DFT results

1. BaMnPF (space group P4/nmm), (100) surface, 5.9 Å film: r2SCAN mean nearest-neighbour distance 2.426 Å, distance between the top and bottom atomic planes of the slab 4.303 Å, minimum atomic pair distance r$_{min}$ 2.294 Å
2. tetragonal InAu$_{2}$Ni(1 0 0) surface (space group I4/mmm), 4.0 Å thin film: LDA calculated band gap 0.00 eV
3. CoAl5 (space group P-3m1), (11-20) surface, 8.4 Å film: PBEsol mean nearest-neighbour distance 2.555 Å, distance between the top and bottom atomic planes of the slab 6.980 Å, minimum atomic pair distance r$_{min}$ 2.299 Å
4. orthorhombic ReVMo$_{2}$Te$_{8}$ (space group Imm2), neutral vacant tellurium site ($\mathrm{Va_{Te}}$) (site 2 of 4), supercell size: 24 atoms, reference: pure elements: r2SCAN (remark: doubtful: it includes the strain energy of another functional's geometry) formation enthalpy 1.67 eV
5. FrTl2Cl3 (space group I4/mmm), (100) surface, 9.4 Å film: HSE06 E$_{vac}$ − E$_{CBM}$ 1.59 eV
6. BiInS, selenium-for-sulfur substitution (SeS) in a sheet, 1/12 substitution: HSE06 E$_{vac}$ − E$_{CBM}$ 3.22 eV
7. La3Pt2NiZnSn2 (space group Amm2), (010) surface, 6.5 Å film: HSEsol WF 2.41 eV
8. Sr3Fe2SnO9 (space group P-3): PBEsol near-Fermi-level density of states (DOS, window half-width ≈ 0.4 eV) 0.252 states/eV per atom, spin polarization near the Fermi level -20.27 %, maximum atom-resolved spin moment 2.854 μB
9. Hf4S5Se2Te (space group Cm): r2SCAN+D3(BJ) (remark: doubtful: the average over energy may be far from the value at the Fermi level itself, and can even change the other way) near-Fermi-level density of states (DOS, window half-width ≈ 0.4 eV) 0.108 states/eV per atom
10. hexagonal Nb$_{2}$SSe$_{3}$ (space group P-6m2), neutral vacant sulfur site (VS), calculated in a cell of 36 atoms: r2SCAN+D3(BJ) near-Fermi-level density of states (DOS, window half-width ≈ 0.4 eV) 0.629 states/eV per atom
11. orthorhombic MoMg$_{3}$N$_{3}$(0 0 1) surface (space group Cmcm), 11.1 Å thin film: PBEsol near-Fermi-level density of states (DOS, window half-width ≈ 0.2 eV) 0.230 states/eV per atom
12. ZnWO$_{4}$ (zinc tungstate), (001)-oriented slab, thickness ≈ 8 Å, indexed as {101} in the underlying tetragonal cell: HSE06 calculated band gap 3.49 eV